Bi_3 on clean MgO(100), lowest-energy isomer identified, without surface reaction by DFT-PBEsol (remark: the same calculation in r2SCAN+rVV10 missed its lab check; a cluster changed between flat and heaped in this method; the heaped form may be barely stable, or a saddle; the flat form isn't level) => energy per atom to break the cluster up completely into isolated adatoms on the surface 1.58 eV, E_detach (one atom to an isolated adatom) 2.28 eV, average energy per atom needed to remove all atoms of the cluster from the surface to vacuum as free atoms 2.12 eV
a 6-atom Ta cluster on β-Si3N4(10-10) with 4.5 NH2 and 4.5 NH per nm², lowest form found, unreacted with the surface by r²SCAN+rVV10 (remark: this method missed its lab check; rests on an intact structure that is metastable against reacting with the surface) => energy per atom to break the cluster up completely into isolated adatoms on the surface 3.52 eV, formation energy per atom relative to the bulk metal 2.87 eV, average energy per atom needed to remove all atoms of the cluster from the surface to vacuum as free atoms 5.43 eV, energy cost of dividing into two surface-bound clusters with 4 and 2 atoms 6.10 eV, energy cost of dividing into two surface-bound clusters with 3 and 3 atoms 5.77 eV
adsorbed Bi cluster of size n = 2 on Ag(111), lowest-energy isomer identified, without surface reaction by r²SCAN+rVV10 (remark: this method missed its lab check) => energy per atom to break the cluster up completely into isolated adatoms on the surface 0.22 eV, E_detach (one atom to an isolated adatom) 0.44 eV, average energy per atom needed to remove all atoms of the cluster from the surface to vacuum as free atoms 2.65 eV
a 2-atom Re cluster on monolayer MoSe2, lowest form found, unreacted with the surface by r²SCAN+rVV10 (remark: this method missed its lab check; rests on an intact structure that is metastable against reacting with the surface) => energy per atom to break the cluster up completely into isolated adatoms on the surface 1.50 eV, E_detach (one atom to an isolated adatom) 3.00 eV, formation energy per atom relative to the bulk metal 5.17 eV, average energy per atom needed to remove all atoms of the cluster from the surface to vacuum as free atoms 2.79 eV
a 3-atom Fe cluster on bare wurtzite ZnO(10-10), lowest form found, unreacted with the surface by rev-vdW-DF2 (remark: the same calculation in r2SCAN+rVV10 missed its lab check; rests on an intact structure that is metastable against reacting with the surface) => energy per atom to break the cluster up completely into isolated adatoms on the surface 0.82 eV, E_detach (one atom to an isolated adatom) 1.59 eV, formation energy per atom relative to the bulk metal 1.80 eV, average energy per atom needed to remove all atoms of the cluster from the surface to vacuum as free atoms 3.24 eV
Ru_6 on clean GaN(10-10), lowest-energy isomer identified, without surface reaction by r²SCAN+rVV10 (remark: this method missed its lab check; the intact adatom is only metastable; a larger cell may hold a lower, longer shape; the flat form isn't level) => energy per atom to break the cluster up completely into isolated adatoms on the surface 1.73 eV, E_detach (one atom to an isolated adatom) 2.49 eV
cluster of 3 Ti atoms on the 2×1-reconstructed Si(100) surface with one H adsorbed on each dimer atom, lowest-energy structure found, surface reactions included by rev-vdW-DF2 (remark: the same calculation in r2SCAN+rVV10 missed its lab check; an atom lies within the surface; it reacts with the surface, and a lower structure may well be missing) => energy per atom to break the cluster up completely into isolated adatoms on the surface 1.05 eV
Re_6 cluster on α-cristobalite SiO2(101) functionalized with F at 4.9 per nm², lowest-energy isomer identified, without surface reaction by rev-vdW-DF2 (remark: the same calculation in r2SCAN+rVV10 missed its lab check; rests on an intact structure that is metastable against reacting with the surface) => energy per atom to break the cluster up completely into isolated adatoms on the surface 4.36 eV, formation energy per atom relative to the bulk metal 3.57 eV, average energy per atom needed to remove all atoms of the cluster from the surface to vacuum as free atoms 4.51 eV, energy cost of dividing into two surface-bound clusters with 3 and 3 atoms 9.90 eV
adsorbed Re cluster of size n = 3 on Ta(110), lowest-energy isomer identified, without surface reaction by RPBE (remark: the same calculation in r2SCAN+rVV10 missed its lab check) => energy per atom to break the cluster up completely into isolated adatoms on the surface 0.02 eV, E_detach (one atom to an isolated adatom) 0.24 eV, formation energy per atom relative to the bulk metal 0.71 eV, average energy per atom needed to remove all atoms of the cluster from the surface to vacuum as free atoms 6.33 eV
a 6-atom Co cluster on bare α-MoO3(010), lowest form found, unreacted with the surface by HSE06+D3(BJ)//r²SCAN+rVV10 (remark: the same calculation in r2SCAN+rVV10 missed its lab check; an atom lies within the surface; includes the cost of raising sunken adatoms to the surface; the program warned about an electronic state; the flat form isn't level) => energy per atom to break the cluster up completely into isolated adatoms on the surface -0.72 eV
5-atom Zn cluster on the clean buckled-dimer Ge(100)-p(2×2) surface, lowest-energy isomer identified, without surface reaction by DFT-PBEsol (remark: the same calculation in r2SCAN+rVV10 missed its lab check) => energy per atom to break the cluster up completely into isolated adatoms on the surface 0.33 eV, formation energy per atom relative to the bulk metal 0.18 eV, average energy per atom needed to remove all atoms of the cluster from the surface to vacuum as free atoms 1.40 eV, energy cost of dividing into two surface-bound clusters with 3 and 2 atoms 0.53 eV
a 6-atom Mg cluster on bare ZrN(100), lowest form found, unreacted with the surface by r²SCAN+rVV10 (remark: this method missed its lab check; a larger cell may hold a lower, longer shape) => energy per atom to break the cluster up completely into isolated adatoms on the surface 0.55 eV, formation energy per atom relative to the bulk metal -0.02 eV, average energy per atom needed to remove all atoms of the cluster from the surface to vacuum as free atoms 1.83 eV, energy cost of dividing into two surface-bound clusters with 4 and 2 atoms 1.06 eV, energy cost of dividing into two surface-bound clusters with 3 and 3 atoms 1.46 eV